Computed values

When Cs$_2$HfBr$_4$F$_2$ (space group I4/mmm) is calculated with r²SCAN+rVV10, the crystallographic density D$_x$ is 4.58 g/cm3, the energy relative to the most stable decomposition products is 68 meV/atom and the E$_{coh}$ is 4.27 eV per atom.
When Ta3S4 (space group P63/mmc) is calculated with r²SCAN+rVV10, the net magnetization is 0.00 μB per atom.